transition-state theory on r²SCAN+rVV10 predicts that the reaction Ru(tmm)(CO)3 → Ru(tmm)(CO)2* + CO (Ru(tmm)(CO)3 = tricarbonyl(trimethylenemethane)ruthenium) at a full inhibitor layer of octylphosphonic acid (bound by OctPO3H2 + OH* → PC8H18O3* + H2O; 4.1 per nm²), less one molecule per cell, on a-SiO2 slab with 4.1 surface OH per nm² (10 Pa gas pressure, 1.45 nm² cell) (remark: not checked against measurements; a higher saddle may lie on the way; from a constrained structure, not a true saddle; one patch of a glass that a learned potential made; the reference layer relaxed to a lower form; the separated products may be too high; the slab has a lower form; with estimated vibrations) has a log10 of the net rate per site in s⁻¹ at 150 °C, ignoring competing reactions of -23.8, a log10 of the net rate per site in s⁻¹ at 250 °C, ignoring competing reactions of -19.6 and a log10 of the net rate per site in s⁻¹ at 350 °C, ignoring competing reactions of -16.7.

r²SCAN+rVV10 gives the reaction MoO2Cl2 → MoO2Cl* + Cl* at a full inhibitor layer of aniline (bound by aniline → C6H6N* + ½ H2; 3.5 per nm²) on O-precovered W(110) (θ = 0.5 ML, threefold hollows, 2×1 structure) (lateral cell area: 1.70 nm²) (remark: not checked against measurements; the top may be a constrained point on the way into the layer) a transition-state energy relative to the separated reactants of 0.11 eV and a change in transition-state energy on inhibition, inhibited minus uninhibited, most favourable site on each surface of 2.37 eV.

r²SCAN+rVV10 predicts that the reaction Ru(dmbd)(CO)3 → RuC9H10O3* (in which the surface's O-H bond parts; Ru(dmbd)(CO)3 = tricarbonyl(2,3-dimethylbutadiene)ruthenium) on hydroxylated monoclinic HfO2(-111) surface with 2.3 terminal and 2.3 bridging OH groups per nm² (lateral cell area: 1.31 nm²) has a length of the C-O bond created by the reaction, measured in the product of 1.33 angstrom.

transition-state theory on r²SCAN+rVV10 gives dicarbonyl(cyclopentadienyl)cobalt adsorbed on a full inhibitor layer of acetylacetone (enol) (bound by Hacac → C5H7O2* + ½ H2; 2.7 per nm²) on pristine Cu(111) (10 Pa gas pressure, 1.48 nm² cell) (remark: not checked against measurements; the inhibitors move aside, over an unknown barrier; with estimated vibrations) a log10(θ) at adsorption-desorption equilibrium for the intact molecule, 250 °C, reactions ignored of -6.3.

transition-state theory on optB88-vdW//r²SCAN+rVV10 predicts that the reaction Ru(acac)2(CO)2 → Ru(acac)(CO)2* + acac* (Ru(acac)2(CO)2 = bis(acetylacetonato)dicarbonylruthenium) at a full inhibitor layer of acetic acid (bound by AcOH → C2H3O2* + ½ H2; 7.6 per nm²), less one molecule per cell, on pristine Ru(0001) (10 Pa gas pressure, 1.57 nm² cell) (remark: not checked against measurements; a surface atom is drawn up, over an unknown barrier; from a constrained structure, not a true saddle; its electronic state is in doubt; with estimated vibrations) has a decadic logarithm of the rate coefficient in s⁻¹ for reaction out of the adsorbed state at 250 °C of -40.8.

transition-state theory on rev-vdW-DF2//r²SCAN+rVV10 predicts that the reaction Ru(tmm)(CO)3 → Ru(tmm)(CO)2* + CO* (Ru(tmm)(CO)3 = tricarbonyl(trimethylenemethane)ruthenium) at a full inhibitor layer of butanoic acid (bound by nPrCOOH → C4H7O2* + ½ H2; 5.6 per nm²), less one molecule per cell, on clean TiN(100) surface (10 Pa gas pressure, 1.78 nm² cell) (remark: not checked against measurements; a higher saddle may lie on the way; from a constrained structure, not a true saddle; its electronic state is in doubt; with estimated vibrations) has a log10 of the net rate per site in s⁻¹ at 150 °C, ignoring competing reactions of -32.3, a log10 of the net rate per site in s⁻¹ at 250 °C, ignoring competing reactions of -26.6 and a log10 of the net rate per site in s⁻¹ at 350 °C, ignoring competing reactions of -22.7.

r²SCAN+rVV10 gives the reaction GeCl4 → GeCl3* + Cl* (opening one of the surface's Si-Si bonds) on H-passivated Si(110) with a single H bonded to every outermost Si atom (lateral cell area: 1.25 nm²) a length of the Ge-Si bond created by the reaction, measured in the product of 2.43 angstrom and a length of the Cl-Si bond created by the reaction, measured in the product of 2.08 angstrom.

transition-state theory on optB88-vdW//r²SCAN+rVV10 predicts that HfCl4 adsorbed on a full inhibitor layer of butanethiol (bound by BuSH → C4H9S* + ½ H2; 5.0 per nm²) on Mo(110), with half a layer of O in threefold hollows (2×1) (1.82 nm² cell) (remark: not checked against measurements; with estimated vibrations) has an Arrhenius desorption activation energy of the intact molecule at 250 °C of 0.53 eV, a decadic logarithm of the molecular desorption rate constant in s⁻¹ at 150 °C of 10.2, a decadic logarithm of the molecular desorption rate constant in s⁻¹ at 250 °C of 11.4 and a decadic logarithm of the molecular desorption rate constant in s⁻¹ at 350 °C of 12.2.

optB88-vdW//r²SCAN+rVV10 gives the reaction Ru(C6H6)* + H2 → RuH(C6H6·H)* on hydroxylated monoclinic ZrO2(-111), with 4.5 bridging OH per nm², carrying the product of Ru(C6H6)(chd) → Ru(C6H6)* + chd (lateral cell area: 1.33 nm²) (remark: not checked against measurements; a lower path may exist) an E_TS − E_IS, with the adsorbed state as initial state (IS) of 0.51 eV and a transition-state energy relative to the separated reactants of 0.35 eV.

rev-vdW-DF2//r²SCAN+rVV10 predicts that the reaction N-H* + MoOCl4 → N-MoOCl3* + HCl on AlN(0001) fully covered by NH2 and NH3 in a 3:1 ratio, one per top Al site (lateral cell area: 1.00 nm²) (remark: not checked against measurements; the polar slab has an unscreened field) has a reaction energy including product desorption, relative to the separated reactants, with the surface annealed of -0.81 eV.

r²SCAN+rVV10 gives the reaction O-[C5H10F3Si]* + MoO2Cl2 → O-MoO2Cl* + [C5H10F3Si]Cl at a full inhibitor layer of (dimethylamino)dimethyl(3,3,3-trifluoropropyl)silane (bound by SiMe2(C2H4CF3)(NMe2) + H* → SiC5H10F3* + C2H7N; 1.8 per nm²), less one molecule per cell, on amorphous Al2O3 with 7.2 OH per nm² (1.11 nm² cell) (remark: one patch of a glass that a learned potential made; the slab has a lower form) a TS bond length of the reacting Si–Cl pair of 2.42 angstrom, a TS bond length of the reacting Mo–O pair of 1.99 angstrom, a TS bond length of the reacting Si–O pair of 1.99 angstrom and a TS bond length of the reacting Mo–Cl pair of 2.47 angstrom.